Task: estimate the HSE06 result for S on Si's site in zinc-blende SiGe (F-43m) (an ordered alloy, charge +1, spin 1/2, about Td symmetry, nucleus: Ge with 4 Si at 2.40 Å, 7.75 Å from the atom with the most spin, mean of 12 alike).
Answer: spin density integrated over the atom's Voronoi cell 0.003 electrons, site-projected net spin of s character (PAW sphere) 0.001 electrons and p-orbital spin population in the atom's PAW sphere 0.001 electrons

Q: What does r2SCAN on HSE06 geometries give for As$_\text{Ge}$–V$_\text{Ge}$ in germanium (at the measured lattice, charge -2, spin 1/2, about Cs symmetry, nucleus: Ge with 4 Ge at 2.45 to 2.46 Å, 4.28 Å from the atom with the most spin, mean of 2 alike) (remark: probably depends on the cell's size; sensitive to the k-mesh)?
A: The spin density integrated over the atom's Voronoi cell is 0.019 electrons.

Task: estimate the HSE06 result for C$_\text{Si}$–O$_\text{C}$ in 4H-silicon carbide (P6$_{3}$mc, No. 186) (4H polytype, charge +1, spin 1/2, on the hexagonal site of C and the quasi-cubic site of Si, about Cs symmetry, nucleus: Si with 4 C at 1.88 to 1.91 Å, 2.68 Å from the atom with the most spin).
Answer: spin density integrated over the atom's Voronoi cell 0.036 electrons, site-projected net spin of s character (PAW sphere) 0.006 electrons, p-orbital spin population in the atom's PAW sphere 0.009 electrons and d-orbital spin population in the atom's PAW sphere 0.007 electrons

Task: estimate the DD-PBE0 on HSE06 geometries result for N on O's site next to Ti on Hf's site in monoclinic HfO2 (P21/c) (charge +2, spin 1/2, on the O site with 3 Hf at a mean 2.08 Å, about C1 symmetry, nucleus: Hf with 7 O at 2.06 to 2.26 Å, 3.1 Å from the atom with the most spin).
Answer: spin density integrated over the atom's Voronoi cell 0.006 electrons

Task: estimate the DD-PBE0 on HSE06 geometries result for Cl$_\text{O}$–Ta$_\text{Zr}$ in baddeleyite (zirconia) (charge 0, spin 1, on the O site with 3 Zr at a mean 2.09 Å, about C1 symmetry, nucleus: Zr with 7 O at 2.05 to 2.28 Å, 3.19 Å from the atom with the most spin).
Answer: spin density integrated over the atom's Voronoi cell 0.062 electrons

Q: What does PBEsol on HSE06 geometries give for Ge$_\text{La}$–Ge$_\text{La}$ in hexagonal lanthanum oxide (charge -1, spin 1/2, about C1 symmetry, nucleus: La with 7 O at 2.30 to 2.93 Å, 3.82 Å from the atom with the most spin) (remark: this charge is never the stable one)?
A: The spin density integrated over the atom's Voronoi cell is 0.009 electrons.

Task: estimate the r2SCAN on HSE06 geometries result for Al$_\text{Si}$–P$_\text{Si}$ in sinoite (disilicon dinitride oxide) (charge +1, spin 1/2, about C1 symmetry, nucleus: Si with 1 O at 1.61 Å and 3 N at 1.70 to 1.77 Å, 1.77 Å from the atom with the most spin).
Answer: spin density integrated over the atom's Voronoi cell -0.009 electrons

Task: estimate the HSE06 result for Mg$_\text{Ga}$–V$_\text{P}$ in gallium phosphide (charge -1, spin 1/2, about Cs symmetry, nucleus: P with 4 Ga at 2.35 to 2.38 Å, 2.38 Å from the atom with the most spin, mean of 2 alike).
Answer: spin density integrated over the atom's Voronoi cell 0.066 electrons, site-projected net spin of s character (PAW sphere) 0.007 electrons, p-orbital spin population in the atom's PAW sphere 0.028 electrons and d-orbital spin population in the atom's PAW sphere 0.003 electrons

Task: estimate the DD-PBE0 on HSE06 geometries result for the point defect H$_\text{i}$ in tetragonal zirconium silicate (I4$_{1}$/amd, No. 141) (charge 0, spin 1/2, about C1 symmetry, nucleus: Si with 4 O at 1.60 to 1.69 Å, 3.87 Å from the atom with the most spin) (remark: this charge is never the stable one).
Answer: spin density integrated over the atom's Voronoi cell 0.002 electrons

Task: estimate the r2SCAN on HSE06 geometries result for Bi$_\text{Si}$–Te$_\text{Si}$ in silicon (charge 0, spin 1/2, about C3v symmetry, nucleus: Si with 4 Si at 2.35 to 2.36 Å, 5.72 Å from the atom with the most spin, mean of 6 alike) (remark: probably depends on the cell's size).
Answer: spin density integrated over the atom's Voronoi cell 0.007 electrons

Task: estimate the PBEsol on HSE06 geometries result for the point defect W$_\text{Ga}$ in gallium nitride (charge +2, spin 1/2, about Cs symmetry, nucleus: W with 4 N at 1.91 to 1.94 Å, part of the defect and with the most spin).
Answer: spin density integrated over the atom's Voronoi cell 0.630 electrons

Q: What does PBEsol on HSE06 geometries give for Si$_\text{C}$–C$_\text{i}$ in cubic diamond (carbon) (charge +1, spin 1/2, about Cs symmetry, nucleus: Si with 4 C at 1.74 to 1.78 Å, part of the defect, 2.33 Å from the atom with the most spin)?
A: The spin density integrated over the atom's Voronoi cell is 0.036 electrons.

Task: estimate the DD-PBE0 on HSE06 geometries result for S on As's site next to interstitial H in zinc-blende GaAs (F-43m) (charge +1, spin 1/2, about C3v symmetry, nucleus: Ga with 1 H at 1.76 Å and 3 As at 2.42 Å, 3.36 Å from the atom with the most spin) (remark: this charge is never the stable one).
Answer: spin density integrated over the atom's Voronoi cell 0.148 electrons

Q: What does DD-PBE0 on HSE06 geometries give for Na on Mg's site next to interstitial H in MgO (Fm-3m) (charge -1, spin 1/2, about C3v symmetry, nucleus: Mg with 1 H at 1.86 Å and 6 O at 2.09 to 2.19 Å, 1.86 Å from the atom with the most spin, mean of 3 alike) (remark: this charge is never the stable one)?
A: The spin density integrated over the atom's Voronoi cell is -0.001 electrons.

Q: What does HSE06 give for Ge$_\text{Ga}$–Mg$_\text{Ga}$ in monoclinic gallium oxide (charge +1, spin 1/2, on the Ga site with 4 O at a mean 1.84 Å and the Ga site with 6 O at a mean 2.00 Å, about C1 symmetry, nucleus: Ga with 4 O at 1.82 to 1.91 Å, 3.25 Å from the atom with the most spin)?
A: The spin density integrated over the atom's Voronoi cell is -0.004 electrons, the site-projected net spin of s character (PAW sphere) is -0.002 electrons, the p-orbital spin population in the atom's PAW sphere is -0.004 electrons and the d-orbital spin population in the atom's PAW sphere is 0.002 electrons.

Task: estimate the HSE06 result for the point defect Rh$_\text{Al}$ in alpha-alumina (charge -1, spin 1/2, about C1 symmetry, nucleus: Rh with 6 O at 2.03 to 2.21 Å, part of the defect and with the most spin).
Answer: spin density integrated over the atom's Voronoi cell 0.771 electrons, site-projected net spin of s character (PAW sphere) 0.003 electrons, p-orbital spin population in the atom's PAW sphere -0.001 electrons and d-orbital spin population in the atom's PAW sphere 0.768 electrons